Calculated properties

## Y6RuCl10 (P-1, triclinic)
r2SCAN+rVV10 results
energy offset ΔE to the next same-spin valence band: 0.15 eV

## LaYRu2Zn (Imm2, orthorhombic)
DFT (r2SCAN) results
imaginary part of the interband dielectric function at 3 eV: 18
imaginary part of the interband dielectric function at 5 eV: 6.5

## La5ScMg4 (P4/mmm, tetragonal)
DFT (r2SCAN) results
mean atoms-in-molecules (AIM) charge on La: 0.58 e
mean atoms-in-molecules (AIM) charge on Sc: -0.52 e
mean atoms-in-molecules (AIM) charge on Mg: -0.59 e

## Mg5CdS6 (C2/m)
DFT (r2SCAN) results
single-crystal elastic constant C11: 152 GPa
single-crystal elastic constant C12: 45.3 GPa
single-crystal elastic constant C13: 43.4 GPa
single-crystal elastic constant C22: 152 GPa
single-crystal elastic constant C23: 43.3 GPa
single-crystal elastic constant C33: 153 GPa

## Na2AuP (Cmcm, orthorhombic)
DFT (r2SCAN) results
K/G: 2.11
compressional wave velocity: 3.31 km s⁻¹
transverse sound velocity: 1.78 km s⁻¹
mean sound velocity v_m: 1.99 km s⁻¹
Debye temperature: 214 K
minimum lattice thermal conductivity κ_min: 0.50 W m⁻¹ K⁻¹

## CaRu2Zn2B (P4/mmm, tetragonal)
DFT (r2SCAN) results
single-crystal elastic constant C11: 291 GPa
single-crystal elastic constant C12: 46.9 GPa
single-crystal elastic constant C13: 65.9 GPa
single-crystal elastic constant C33: 170 GPa
single-crystal elastic constant C44: 33.7 GPa
single-crystal elastic constant C66: 39.6 GPa

## Rb3PbMn2Br9 (P-3m1, trigonal)
r2SCAN+U+rVV10 results
energy offset ΔE to the next same-spin valence band: 0.48 eV

## Cu3V4O12 (Cm)
hybrid DFT (HSE06) results
calculated minimum direct band gap: 0.86 eV

## TiMoNi6 (Pmm2, orthorhombic)
DFT (r2SCAN) results
imaginary part of the interband dielectric function at 3 eV: 27
imaginary part of the interband dielectric function at 5 eV: 8.3

## Co4As3S5 (R3, rhombohedral)
DFT (r2SCAN) results
logarithmic derivative of the magnetic moment with respect to volume: 2.55
inverse volume compressibility: 132 GPa

## CoCr(BO3)2 (R-3, rhombohedral)
r2SCAN+U results
magnetic moment per atom: 0.00 Bohr magnetons per atom

## La2CrO5 (Pnma)
r2SCAN+U results
maximum spin moment within an atomic sphere: 1.57 μ_B
E(best non-AM order) − E(best AM order): -0.7 meV per magnetic atom

## LaSc2Ge4 (Immm, orthorhombic)
DFT (r2SCAN) results
real part of the relative permittivity at 633 nm: 3.2
imaginary part of the dielectric function at 633 nm: 17

## K3Pr2HoSe6 (C2/m, monoclinic)
r2SCAN+rVV10 results
conduction-band density-of-states effective mass: 1.4 m_0
effective conduction band density of states (300 K): 4e+19 per cm³
energy difference between the first and second conduction bands: 0.34 eV
hole eff. mass: 0.74 m_0
valence-band density-of-states effective mass: 1.4 m_0
effective density of states in the valence band at 300 K: 4e+19 per cm³

## ZrSiTe (P4/nmm, tetragonal)
r2SCAN+rVV10 results
C_abs/V of a small sphere in water (400–700 nm): 10 μm²/μm³
C_abs/V of a small sphere in water (700–1350 nm): 8.0 μm²/μm³

## BaCuZn (P63/mmc, hexagonal)
DFT (r2SCAN) results
avg. Bader vol. (Ba): 29.2 Å³
avg. Bader vol. (Cu): 25.1 Å³
avg. Bader vol. (Zn): 24.8 Å³

## Tl3CeF7 (Cm, monoclinic)
hybrid DFT (HSE06) results
calculated minimum direct band gap: 2.94 eV
calculated E_g^SOC: 2.79 eV
calculated direct gap E_g,dir with spin-orbit coupling included: 2.80 eV

## KNaEuTaO5 (P4/nmm)
DFT (r2SCAN) results
ab-plane effective electron mass: 8.6 m_0

## Pd7InBi2P2 (I4/mmm, tetragonal)
DFT (r2SCAN) results
remark: metallic, and in good metals electrons carry most of the heat
K/G: 3.26
compressional wave velocity: 4.11 km s⁻¹
transverse sound velocity: 1.92 km s⁻¹
mean sound velocity v_m: 2.16 km s⁻¹
Debye temperature: 240 K
minimum lattice thermal conductivity κ_min: 0.62 W m⁻¹ K⁻¹

## AgInBi (Immm, orthorhombic)
r2SCAN+rVV10 results
energy width ΔE of the hyperbolic window: 0.00 eV
mean imaginary dielectric constant ε₂ due to interband transitions at wavelengths of 800 to 2500 nm: 56

## Y2MgCBi (P4/mmm, tetragonal)
DFT (r2SCAN) results
avg. Bader vol. (Y): 16.7 Å³
avg. Bader vol. (Mg): 7.0 Å³
avg. Bader vol. (C): 23.3 Å³
avg. Bader vol. (Bi): 45.8 Å³

## PdPt2Sn6 (P-3m1, trigonal)
DFT (r2SCAN) results
Drude plasma frequency: 5.65 eV
root-mean-square Fermi velocity: 9.87 ×10⁵ m/s
bulk resistivity × electron mean free path: 15.8 ×10⁻¹⁶ Ω m²
minimum plasma frequency: 5.23 eV
max. plasma freq.: 5.84 eV
best-axis ρλ: 14.5 ×10⁻¹⁶ Ω m²

## Zr3Cu (Imm2)
DFT (r2SCAN) results
imaginary part of the interband dielectric function at 3 eV: 15
imaginary part of the interband dielectric function at 5 eV: 8.6

## SrAu2Sb (Cmcm, orthorhombic)
DFT (r2SCAN) results
imaginary part of the interband dielectric function at 0.5 eV: 16
imaginary part of the interband dielectric function at 0.75 eV: 14
imaginary part of the interband dielectric function at 1 eV: 17
imaginary part of the interband dielectric function at 1.25 eV: 15
imaginary part of the interband dielectric function at 1.5 eV: 19
imaginary part of the interband dielectric function at 2 eV: 16